Computed values

* hexagonal In2Au3Tb (P63/mmc, hexagonal): r2SCAN meta-GGA rigidity modulus 29 GPa, Young's modulus E 80 GPa
* tetragonal AlFeN2 (P-4m2, tetragonal): r²SCAN, Reuss's bound at 300 K bulk modulus (Reuss bound) at 300 K calculated with r²SCAN 185.6 GPa
* monoclinic W2TaGeSi5 (C2, monoclinic): r2SCAN meta-GGA calculated E_gap 0.00 eV
* hexagonal IrOs3B4 (P-6m2, hexagonal): r2SCAN meta-GGA TDDFT reflectance at 58.4 nm 39.6 %, TDDFT reflectance at 30.4 nm 1.91 %, TD-DFT optical penetration depth δp at λ = 58.4 nm 4.4 nm, TD-DFT optical penetration depth δp at λ = 30.4 nm 18.5 nm
* TlNO3-III: r2SCAN meta-GGA magnetic moment per atom 0.00 μB/atom
* orthorhombic BPH4 (Pmn21, orthorhombic): HSE06 hybrid DFT calculated Eg (direct) 6.00 eV
* In6Ga2SeS7 (Pm): r²SCAN+rVV10 pressure coefficient of the mean refractive index 82.26 10⁻³ per GPa, largest stress-optical coefficient 31.78 per TPa, maximum acousto-optical figure of merit n⁶p²/(ρv³) for longitudinal sound waves 299.51 10⁻¹⁵ s³/kg, largest Brillouin scattering figure of merit n⁷p²/ρv 4484 10⁻⁹ m² s/kg
* cubic InCa3O4 (Pm-3m, cubic): r2SCAN meta-GGA ρ 4.41 g cm⁻³, energy relative to competing phases 136 meV per atom, crystal binding energy relative to isolated atoms 5.17 eV per atom, DOS(EF) 0.11 per eV per atom
* tetragonal Be7Zn2S8 (P-4m2, tetragonal): r2SCAN meta-GGA magnetic moment per atom 0.00 μB/atom
* trigonal CuNi2Sr2 (P-3m1, trigonal), (0001) face, non-spin-polarized: r2SCAN meta-GGA surface energy γ 0.34 J/m²
* tetragonal Mg3Pb2Ba2Tl2Ge4S16 (I-42d, tetragonal), temperature: 300: r2SCAN meta-GGA r2SCAN-BTE phonon thermal conductivity at 300 K, maximised over all directions 0.42 W/(m·K), directionally averaged lattice thermal conductivity κl at 300 K for a monoisotopic composition (Peierls–Boltzmann equation, r2SCAN) 0.39 W/(m·K), four-phonon scattering fraction for heat-carrying modes at 300 K from the Boltzmann transport equation with r2SCAN 29.9 %, phonon mean free path at 50% cumulative lattice thermal conductivity at 300 K (BTE, r2SCAN) 23.1 nm, lattice thermal conductivity along the a axis at 300 K from the Boltzmann transport equation with r2SCAN 0.42 W/(m·K), lattice thermal conductivity along the b axis at 300 K (BTE, r2SCAN) 0.42 W/(m·K)
* orthorhombic AlGa4InRu2 (Pnnm, orthorhombic), temperature: 600, bands: hse06, carriers: holes, doping: 19: strained cells' levels (r²SCAN, without spin-orbit coupling) DP constant for holes 2.5 eV